First-principles data

Ta5W4Zn (P4/mmm, tetragonal); DFT (PBEsol); cell volume per atom: 16.4 Å³ per atom
Fe5Ga (Cmmm, orthorhombic); MACE-MPA-0 (machine-learned potential); cell volume per atom: 12.2 Å³ per atom